DFT results

Task: estimate the r2SCAN result for B2 TiRu.
Answer: highest mode slope 2.3 cm-1/GPa, highest mode Gruneisen parameter 2.35, least Gruneisen parameter of modes from 50 cm-1 2.35 and bulk modulus 230 GPa

Q: What does r2SCAN give for Cu2MgSnS4 (space group I-42m)?
A: The highest mode slope is 9.1 cm-1/GPa, the highest mode Gruneisen parameter is 1.76, the least Gruneisen parameter of modes from 50 cm-1 is -1.2 and the bulk modulus is 71 GPa.